Simulation summary

1. cubic CrMn<sub>2</sub>Co (space group Fm-3m, cubic): DFT (r2SCAN) shear elastic modulus 79.7 GPa, Young's modulus 194 GPa, Poisson's ratio (μ) 0.21, density 7.22 g cm⁻³, bulk modulus B 113 GPa, universal anisotropy factor A<sub>U</sub> 1.4
2. monoclinic BaAu<sub>2</sub>In<sub>5</sub> (space group C2/m, monoclinic): DFT (r2SCAN) shear elastic modulus 20.6 GPa, Young's modulus 54.9 GPa, Poisson's ratio (μ) 0.33, density 8.94 g cm⁻³, bulk modulus B 53.6 GPa, universal anisotropy factor A<sub>U</sub> 1.3
3. orthorhombic Zr<sub>2</sub>Co<sub>3</sub>Ga<sub>4</sub> (space group Fmmm, orthorhombic): DFT (r2SCAN) shear elastic modulus 60.1 GPa, Young's modulus 156 GPa, Poisson's ratio (μ) 0.30, density 7.95 g cm⁻³, bulk modulus B 129 GPa, universal anisotropy factor A<sub>U</sub> 2.9
4. hexagonal Hf<sub>6</sub>FeTe<sub>2</sub> (space group P-62m, hexagonal): DFT (r2SCAN) shear elastic modulus 69.4 GPa, Young's modulus 176 GPa, Poisson's ratio (μ) 0.27, density 12.5 g cm⁻³, bulk modulus B 127 GPa, universal anisotropy factor A<sub>U</sub> 0.18
5. rhombohedral cerium(III) formate (space group R3m, rhombohedral): r²SCAN+U shear elastic modulus 29.6 GPa, Young's modulus 78.7 GPa, Poisson's ratio (μ) 0.33, density 3.36 g cm⁻³, bulk modulus B 77.9 GPa, universal anisotropy factor A<sub>U</sub> 0.48
6. Ag2PTeSe4 (space group P1): r²SCAN+rVV10 shear elastic modulus 11.7 GPa, Young's modulus 31.2 GPa, Poisson's ratio (μ) 0.33, density 5.77 g cm⁻³, bulk modulus B 28.2 GPa, universal anisotropy factor A<sub>U</sub> 2.0
7. C28H24CoN4O10 (space group P-1): r²SCAN+rVV10 shear elastic modulus 9.6 GPa, Young's modulus 25.0 GPa, Poisson's ratio (μ) 0.30, density 1.71 g cm⁻³, bulk modulus B 15.9 GPa, universal anisotropy factor A<sub>U</sub> 4.6
8. hexagonal Ba<sub>3</sub>Ga<sub>2</sub>Al<sub>4</sub> (space group P-6m2, hexagonal): DFT (r2SCAN) shear elastic modulus 27.3 GPa, Young's modulus 66.4 GPa, Poisson's ratio (μ) 0.21, density 3.99 g cm⁻³, bulk modulus B 37.8 GPa, universal anisotropy factor A<sub>U</sub> 0.15
9. tetragonal Ba<sub>2</sub>Sr<sub>2</sub>Zn (space group I4/mmm, tetragonal): DFT (r2SCAN) shear elastic modulus 8.7 GPa, Young's modulus 21.6 GPa, Poisson's ratio (μ) 0.24, density 3.48 g cm⁻³, bulk modulus B 13.9 GPa, universal anisotropy factor A<sub>U</sub> 0.29
10. La3MgO (space group Cmmm): r²SCAN+rVV10 shear elastic modulus 27.8 GPa, Young's modulus 70.5 GPa, Poisson's ratio (μ) 0.27, density 5.63 g cm⁻³, bulk modulus B 50.4 GPa, universal anisotropy factor A<sub>U</sub> 0.22
11. orthorhombic YbAuSn (space group Imm2, orthorhombic): DFT (r2SCAN) shear elastic modulus 37.3 GPa, Young's modulus 95.5 GPa, Poisson's ratio (μ) 0.28, density 11.6 g cm⁻³, bulk modulus B 67.2 GPa, universal anisotropy factor A<sub>U</sub> 0.31
12. monoclinic C<sub>13</sub>H<sub>14</sub>N<sub>2</sub>O<sub>4</sub> (space group P2<sub>1</sub>, monoclinic): r²SCAN+rVV10 shear elastic modulus 4.7 GPa, Young's modulus 12.8 GPa, Poisson's ratio (μ) 0.36, density 1.53 g cm⁻³, bulk modulus B 14.9 GPa, universal anisotropy factor A<sub>U</sub> 4.6